Calculations on the point defect H_i[0] in NbTi3O8 (Cmmm) (supercell of 24 atoms) with DFT-PBEsol yield a DOS near E_F (about ±0.4 eV) of 0.406 states/eV per atom.

Calculations on the (10-10) surface of ScRuGe (P-62m) (5.9 Å film) with DFT-PBEsol yield a DOS near E_F (about ±0.2 eV) of 0.838 states/eV per atom.

With DFT-PBEsol, we obtain for Ta substituting for Nb (6-fold site) in Nb3B2 (P4/mbm) (1 in 18) a DOS near E_F (about ±0.4 eV) of 0.322 states/eV per atom.

With HSE03, we obtain for a (111) slab of diamond (carbon) (10.3 Å film with H-terminated surfaces) a theoretical E_g^dir of 3.325 eV. Experiment gives bulk C (diamond, Fd-3m) a smallest direct gap of 7.3 eV.

Calculations on the point defect C_i[0] in NbC (niobium carbide) (I4/mmm) (biaxially strained by +1.6% in the (001) plane, supercell of 32 atoms, niobium-rich) with PET-OMAD-S (machine-learned potential) yield a defect formation enthalpy ΔH_f of 4.93 eV.

With DFT-PBEsol, we obtain for a (100) slab of vanadium dioxide(R) (slab thickness = 4.6 Å) (remark: doubtful) an E_vac − E_F of 5.40 eV. In experiments on VO2 (P21/c), the work function is 4.81 eV.

Calculations on a (010) slab of NbW (Cmmm) (slab thickness = 11.4 Å) with DFT-PBE yield a mean NN distance of 2.760 Å, a film thickness t from the outermost nuclear positions of 9.188 Å and a shortest interatomic distance of 2.690 Å.

Calculations on MoVS4 (P-6m2) with DFT-PBEsol yield a DOS near E_F (about ±0.4 eV) of 0.348 states/eV per atom, a near-E_F spin polarization of -12.19 % and a largest atomic spin magnetic moment of 0.431 μ_B.

With DFT-PBEsol, we obtain for the point defect Ag_Pt in PdPtSi2 (P2_1/m) (12.5% Ag substitution) a DOS near E_F (about ±0.4 eV) of 0.271 states/eV per atom.

Calculations on Ga substituting for Pb in vacancy-ordered double perovskite Cs2PbCl6 (Fm-3m) (1 in 4) with DFT-PBE yield a unit-cell parameter a of 10.77 Å, a ⟨d_NN⟩ (dopant site, 6-fold coordination) of 2.388 Å and a change in average atomic volume of -1.656 %.

With DFT-PBE, we obtain for a (110)-oriented film of AlP (aluminum phosphide) (thickness ≈ 12 Å, N substituted for the outermost P) a theoretical E_g^dir of 0.594 eV.

Calculations on a (110) slab of L10 TiGa (slab thickness = 15.7 Å) with revPBE (remark: doubtful: it includes the strain energy of another functional's geometry) yield a surface energy of 1.27 J/m2.